Calculated properties

When C11H15N5S (P-1) is calculated with r²SCAN+rVV10, the average C Bader charge is 0.45 e, the average H Bader charge is 0.12 e, the average N Bader charge is -1.36 e and the average S Bader charge is -0.02 e. When ZrSn3 (Cmcm) is calculated with r²SCAN, the average volume per atom is 24 Å^3/atom. When HgKO8Ru2 (P-1) is calculated with r²SCAN, the magnitude of ms(Ru) with SOC is 0.41 μB. When NbNiPtV (Pmmm) is calculated with r²SCAN, the ratio of absorption cross-section to particle volume for a small sphere suspended in water at wavelengths of 400 to 700 nm is 12 μm²/μm³ and the ratio of absorption cross-section to particle volume for a small sphere suspended in water at wavelengths of 700 to 1350 nm is 3.5 μm²/μm³.